First-principles data

Task: estimate the r2SCAN+rVV10 result for NaLaRhH6 (P42/mmc, tetragonal).
Answer: net moment 0.00 μB per atom